Simulation summary

crystal	symmetry	system	functional	remark	result
amorphous HfO2 with 6.7 OH per nm²	-	reaction HfCl4 → HfCl3* + Cl* at a full inhibitor layer of ethanol (bound by EtOH + OH* → C2H5O* + H2O; 5.9 per nm²), less one molecule per cell,, 1.19 nm² cell, gas at 10 Pa	transition-state theory on rev-vdW-DF2//r2SCAN+rVV10	not checked against measurements; one patch of a glass that a learned potential made; the product can fall back, so it assumes a further step that takes 1 s; the top may be a constrained point on the way into the layer; with estimated vibrations	log10 of the net rate per site in s⁻¹, ignoring competing reactions (150 °C) -9.1; log10 of the net rate per site in s⁻¹, ignoring competing reactions (250 °C) -10.0; log10 of the net rate per site in s⁻¹, ignoring competing reactions (350 °C) -10.5
one I atom replacing one Al atom 4.0 Å under the Al-terminated (110) face of Al3Ti	-	-	r2SCAN+rVV10 on rescaled rev-vdW-DF2 geometries	the same calculation in rev-vdW-DF2 missed its lab check on pure metals	substitution energy (I taken from gaseous HI minus ½ H2, Al returned to solid Al) 2.49 eV
transition state in the aqueous cleavage of the Al-O bond of AlF2(H2O)-OAl(OH)2(H2O) (a cluster model of Al2O3) by acid hydrolysis with H3O⁺	-	3 further explicit waters, etchant at 1 mol/L, hydrolysis; at this point: Al-O breaks	B3LYP-D4/C-PCM	-	Al-O distance (bond to the leaving group) 2.826 Å; magnitude of the imaginary frequency 87 cm-1
the reaction CH3N(CH)CH* → CH3NCH* + CH* on Mo(110)	-	-	RPBE//rev-vdW-DF2	not checked against measurements	reaction energy (each species adsorbed separately) -1.58 eV
alpha-Al2O3	#167	Cr-for-Al substitution, charge 0, spin 3/2, about C3 symmetry, nucleus: Al with 6 O at 1.84 to 1.98 Å, 3.26 Å from the atom with the most spin, mean of 3 alike	HSE06	the isotropic part lacks core polarization	principal ²⁷Al hyperfine value (smallest in size) 2.12 MHz; principal ²⁷Al hyperfine value (middle in size) 2.19 MHz; principal ²⁷Al hyperfine value (largest in size) 4.22 MHz
single Mo adatom on Rh(1 ML, pseudomorphic)/Ir(111)	-	-	PBEsol	not checked against measurements; the added element's arrangement is assumed	hopping diffusion barrier in the easiest direction 0.505 eV
amorphous In-Zn oxide (In:Zn = 1:1)	-	Zn atom (bonded to 4 O; 1.72 Å from the defect) at an O vacancy (charge 0; the missing O was bonded to 1 In and 3 Zn; nearest metals Zn at 1.5 Å, Zn at 1.7 Å, Zn at 1.7 Å, Zn at 2.7 Å and In at 3.0 Å)	HSE06 on r2SCAN geometries	such values missed their lab check; a learned potential made the glass; it may ionize in a larger cell; includes a lasting rearrangement of the glass	quadrupole coupling C_Q of ⁶⁷Zn 30.6 MHz
glassy Hf2Si2O5N2	-	reaction Hf-O + H2O → Hf-OH + H-O of one molecule with one Hf-O bond, single typical site: bond length 2.11 Å, Hf under attack with 4 O and 2 N neighbors, departing O with 1 Si and 2 Hf neighbors at 97° and 100° to the bond	r2SCAN+rVV10	a learned potential made the glass; other bonds change too; rough, as the saddle's unstable mode wasn't resolved; the attacked bond doesn't fully break; a higher saddle may lie on the way	zero-point correction to the transition-state energy (relative to the free gas and the empty glass) 0.06 eV
bare Pt(111)	-	ordered monolayer of the thiol C4H10S (R-SH → RS* + ½ H2, R = butyl), 4.28 molecules per nm², 2 per cell	r2SCAN+rVV10 on rev-vdW-DF2 geometries	not checked against measurements	reaction energy per molecule (from the uncoated surface and the gas, negative if favourable) -1.94 eV; work function of the uncoated surface 5.84 eV
2H-WSe2	-	O-for-Se substitution next to an O-for-Se substitution, 2H polytype, at the measured lattice, charge 0, atom: W with 2 O at 2.07 Å and 4 Se at 2.53 to 2.54 Å, 2.1 Å from the defect	HSE06 ΔSCF on r2SCAN geometries	such values missed their lab check, which had only other elements	core-level W 4f binding-energy shift (relative to the perfect crystal) 0.58 eV
an adlayer of CN on Ru(10-15)	-	1.35 nm² cell	rev-vdW-DF2	-	work function (0.7 per nm²) 4.96 eV; mean Bader charge per adsorbate (0.7 per nm²) -0.95 e; work function (3.0 per nm²) 5.26 eV; mean Bader charge per adsorbate (3.0 per nm²) -0.95 e; work function (5.9 per nm²) 5.55 eV; mean Bader charge per adsorbate (5.9 per nm²) -0.86 e
bixbyite In2O3	Ia-3	interstitial H next to interstitial O, charge 0, spin 1/2, about C1 symmetry, nucleus: In with 6 O at 2.17 to 2.24 Å, 2.64 Å from the atom with the most spin	HSE06	this charge is never the stable one; the isotropic part lacks core polarization	principal ¹¹⁵In hyperfine value (smallest in size) -47.8 MHz; principal ¹¹⁵In hyperfine value (middle in size) -48.3 MHz; principal ¹¹⁵In hyperfine value (largest in size) -53.7 MHz
gas-phase ligand-exchange reaction BCl3 + SiH2Cl2 → BHCl2 + SiHCl3	-	-	PW6B95-D3(BJ)//ωB97X-D3(BJ)	not checked against measurements	activation enthalpy at 298 K (from separated reactants, singlet path) 86.3 kJ/mol
electron-impact cracking of RhBr2 gas to RhBr⁺ + Br + 2e⁻	-	-	B2GP-PLYP-D3(BJ)//ωB97X-D3(BJ)	not checked against measurements; includes a large, rough spin-orbit shift	thermochemical threshold energy at 0 K 11.16 eV
amorphous Al2O3 capacitor with TiN(001) electrodes and 5.2 excess O atoms per nm²	-	Al atom (bonded to 4 O at 1.73 to 1.79 Å; 5.0 Å into the amorphous Al2O3 from the electrode's outer plane) in a stack	PBEsol ΔSCF on r2SCAN geometries	atoms' shifts narrowly missed their lab check; one small model of the interface; the stack has a lower, rebuilt form; the oxide's binding energies are probably too high	core-level Al 2p binding energy (from the Fermi level, calibrated to one measured line) 75.00 eV
ZrI2 adsorbed on Si-terminated ZrSi2(021) (axes c < a < b)	-	-	RPBE//rev-vdW-DF2	the same calculation in rev-vdW-DF2 missed its lab check	formation energy (against Zr(s), HI(g) and H2(g)) -3.78 eV
P42/nmc-phase HfO2 whose cation sites are 6.25% Ba and whose O sites are 3.12% vacant, the vacancies compensating the dopant	-	film constrained in plane to the (001) net of the polar phase, biaxially strained by 0%, own lowest-energy orientation, alloy modeled by one Hf30Ba2O62 SQS	r2SCAN	not checked against measurements; the tetragonal cell is distorted, and is tetragonal only on average	mean optical permittivity 4.63
TiN	Fm-3m	A step (close-packed, with a square microfacet) on the N-ended (111) surface, unreconstructed, one layer high, from the vicinal (113) surface with terraces 4.3 Å wide, second lowest-energy edge termination in PBEsol at midway chemical potentials, whose least coordinated atom is Ti with 3 neighbours, with 1.3 fewer N atoms per period than the crystal and its terraces would have	r2SCAN+rVV10 on rescaled PBEsol geometries	this method missed its lab check; run without spin, though a magnetic state lies lower; the unreconstructed terrace may be unstable against steps	step formation energy per period (chemical potentials midway between the pure elements' limits) 214 meV; step formation energy per length (chemical potentials midway between the pure elements' limits) 71.4 meV/Å; step formation energy per period (Ti-rich, at pure Ti's chemical potential) -2514 meV; step formation energy per period (N-rich, at pure N's chemical potential) 2941 meV
neutral N atom interacting with a neutral O atom in vacuum	-	lowest electronic state found, unrestricted calculation	scalar-relativistic Hartree-Fock	unlike r2SCAN's	net number of unpaired spins (0.05 Å apart) 3; net number of unpaired spins (0.125 Å apart) 3
cleavage of the Si–Si bond in the Si cluster model Si(SiH3)(OH)2-SiH3 by HF in water	-	1 M etchant, 3 more waters treated explicitly, associative channel	LC-ωPBE-D3(BJ)/SMD//B3LYP-D4	this method missed its lab check; the change with temperature is unreliable	log10 of the Eyring rate per bond in s⁻¹ (80 °C, 1 mol/L of etchant) -2.1
4H-SiC	-	S-for-C substitution, at a hexagonal (h) C lattice site, total spin moment 0 μB in the +2 charge state and 1 μB in the +1 charge state	HSE06 + one-dimensional multiphonon theory	from an extrapolated curve; near or past the s-wave limit, so it only shows fast capture; such values missed their lab check badly, and real capture can be far faster	direct multiphonon capture cross-section at 300 K (electron capture at charge +2) 5.3e-13 cm²; direct multiphonon capture cross-section at 150 K (electron capture at charge +2) 1e-12 cm²; direct multiphonon capture cross-section at 450 K (electron capture at charge +2) 3.8e-13 cm²; direct multiphonon capture coefficient at 300 K (electron capture at charge +2) 1e-05 cm³/s; activation energy of the capture cross-section near 300 K (electron capture at charge +2) -0.02 eV
H interstitial (H_i) near the interface, nitrided SiO2 on 4H-SiC polar faces	-	4.9 Å into the 4H-SiC from interface 1, the Si face, (0001), of 4H-SiC against nitrided SiO2, bonded to 1 C + 1 Si at charge +1, bonded to 2 Si at charge -1	HSE06	one site in one model; its depth differs with its charge; this method missed its lab check	effective correlation energy U (charge 0) -1.59 eV
aqueous cleavage of the Si-O bond of Si(OH)3-OCH3 (a cluster model of deposited SiO2) by water	-	model with 3 extra explicit waters, reacting associatively in pure water	LC-ωPBE-D3(BJ)/SMD//B3LYP-D4	this method missed its lab check	Gibbs energy of the product complex relative to the separated reactants (25 °C) 12.1 kJ/mol
tetragonal (P42/nmc) HfO2 with Zr on 75% of the cation sites	-	stress-free, one quasi-random Zr24Hf8O64 cell	r2SCAN+rVV10	-	mean Bader charge of Zr 2.70 e; mean Bader charge of Hf 2.74 e; mean Bader charge of O -1.35 e